Simulation summary

GeSi14Sn [P-42m] by optB86b-vdW → hole mass (harmonic mean over directions) 0.223 m_e
S10Ta3V [Amm2] by AM05 (remark: doubtful) → hole mass (harmonic mean over directions) 0.746 m_e
AlGa3N4 [P3m1], -2.25% uniaxial strain along [11-20], other dimensions held by r²SCAN → hole mass (harmonic mean over directions) 0.562 m_e, energy relative to the unstrained cell 6.653 meV/atom, uniaxial stress, positive in tension -8.746 GPa
GeO8SiSn2 [Pm], +1% isotropic strain within the (001) plane by r2SCAN+rVV10 → hole mass (harmonic mean over directions) 1.573 m_e
otavite (cadmium carbonate), +1.5% isotropic strain within the (10-10) plane by PBEsol → hole mass (harmonic mean over directions) 1.587 m_e
Ta3NbO10 [Pmm2], +1.5% biaxial strain in the (001) plane, other dimensions held by PBE → hole mass (harmonic mean over directions) 1.891 m_e, energy relative to the unstrained cell 6.965 meV/atom, mean in-plane stress, positive in tension 6.147 GPa
Ag2BeO4Si [Pc] by PBEsol → hole mass (harmonic mean over directions) 2.689 m_e
SnGeSi2O8 [P3], +0.8% biaxial strain in the (0001) plane by GLLB-SC → hole mass (harmonic mean over directions) 3.460 m_e
β-silicon nitride, +2% isotropic strain within the (0001) plane by PBE+D3(BJ) (remark: doubtful) → hole mass (harmonic mean over directions) 1.155 m_e
BaPbZr2O6 [Amm2], +3% biaxial strain in the (001) plane by AM05 (remark: doubtful) → hole mass (harmonic mean over directions) 1.429 m_e
ferroelectric orthorhombic zirconium oxide, +1% isotropic strain within the (100) plane by mBJ → hole mass (harmonic mean over directions) 2.086 m_e
SrSnBr4 [P4/nmm], at 2 GPa by rVV10 → hole mass (harmonic mean over directions) 0.920 m_e